First-principles data

## CaSi (space group Cmcm), 0.2 at.% excess Si
RPBE + dilute-defect thermodynamics results
remark: the same calculation in r2SCAN missed its lab check on diffusion in compounds
effective activation energy at 300 °C of diffusion by the Ca vacancy, formation plus migration (along c): 1.35 eV
effective activation energy at 300 °C of diffusion by the Si vacancy, formation plus migration (along c): 2.82 eV
effective activation energy at 300 °C of diffusion by the Ca antisite-vacancy pair, formation plus migration (along c): 7.94 eV
effective activation energy at 300 °C of diffusion by the divacancy, formation plus migration (along c): 3.07 eV
effective activation energy at 300 °C of diffusion by the Ca interstitial, formation plus migration (along c): 5.81 eV

## Al4Ca (space group I4/mmm), Ca-rich by 0.2 at.%
r2SCAN + dilute-defect thermodynamics results
remark: this method missed its lab check on diffusion in compounds; a lower path may exist
effective activation energy at 300 °C of diffusion by the Ca vacancy, formation plus migration (in the basal plane): 5.01 eV
effective activation energy at 300 °C of diffusion by the Al antisite-vacancy pair, formation plus migration (in the basal plane): 6.76 eV
effective activation energy at 300 °C of diffusion by the divacancy, formation plus migration (in the basal plane): 4.14 eV
effective activation energy at 300 °C of diffusion by the Ca interstitial, formation plus migration (in the basal plane): 3.82 eV

## CaSi2 (space group R-3m), 0.2 at.% excess Ca
PBEsol + dilute-defect thermodynamics results
remark: the same calculation in r2SCAN missed its lab check on diffusion in compounds
effective activation energy at 300 °C of diffusion by the Ca vacancy, formation plus migration (in the basal plane): 3.74 eV
effective activation energy at 300 °C of diffusion by the Si vacancy, formation plus migration (in the basal plane): 0.35 eV
effective activation energy at 300 °C of diffusion by the divacancy, formation plus migration (in the basal plane): 3.58 eV
effective activation energy at 300 °C of diffusion by the Ca interstitial, formation plus migration (in the basal plane): 2.65 eV
effective activation energy at 300 °C of diffusion by the Si interstitial, formation plus migration (in the basal plane): 2.61 eV